Computed values

We ran r²SCAN on Cs2LiLaAt6 (Fm-3m) and found that its band gap E_g neglecting spin-orbit coupling (r2SCAN) is 3.12 eV. We ran r²SCAN on AgN3O4 (Pbca) and found that its band gap E_g neglecting spin-orbit coupling (r2SCAN) is 2.12 eV. We ran r²SCAN on C20H24Cl2N8Ru (I4) and found that its band gap E_g neglecting spin-orbit coupling (r2SCAN) is 1.93 eV. When PtS2Cl8 (P21/c) is calculated with r²SCAN, the band gap E_g neglecting spin-orbit coupling (r2SCAN) is 2.10 eV.